Computed values

amorphous SiO2 with 4.1 OH per 100 Å² of surface, reaction C8H18O3P* + H2O → OctPO3H2 + OH* at a full inhibitor layer of octylphosphonic acid (bound by OctPO3H2 + OH* → PC8H18O3* + H2O; 4.1 per nm²), A = 1.45 nm², P = 10 Pa
functional: transition-state theory on rev-vdW-DF2//r2SCAN+rVV10
remark: r2SCAN+rVV10 missed its lab check on layers' densities and losses; a higher saddle may lie on the way; no saddle was found; one patch of a glass that a learned potential made; the loss may only thin the layer; the reference surface relaxed to a lower form; the slab has a lower form
log10 of the net rate per site in s⁻¹, ignoring competing reactions (150 °C): -0.4
log10 of the net rate per site in s⁻¹, ignoring competing reactions (250 °C): 1.7
log10 of the net rate per site in s⁻¹, ignoring competing reactions (350 °C): 3.0
log10 of the net rate per site in s⁻¹, ignoring competing reactions (450 °C): 3.4